First-principles data

Compound  System  Theory  Remark  Result
bismuth-doped TiO2 anatase (2 Bi in place of titanium and 1 vacant oxygen site in 8 formula units)  space group P-1, lowest-energy configuration sampled, fully relaxed at zero pressure, a ≤ b in the parent anatase frame, single domain, strain held fixed, 0 K  PBEsol  the same calculation in r2SCAN+rVV10 missed its lab check; the anatase cell is probably only metastable  orientationally averaged static dielectric constant 28.5; static dielectric tensor component εaa 24.7; total (electronic + ionic) dielectric constant along b 32.1; zero-frequency relative permittivity for E ∥ c 28.7
polar orthorhombic (Pca21) HfO2 with Ce on 37.5% of the cation sites  unstressed, disorder represented by a single Hf20Ce12O64 quasirandom cell  r2SCAN  the polar phase is strongly distorted; linear only in small fields  average low-frequency dielectric constant at constant strain 33.1; static dielectric tensor component ε11 at fixed strain, with 1 along the long axis a 25.2; εb at fixed strain (static) 31.0; clamped static relative permittivity along the polar axis c 43.0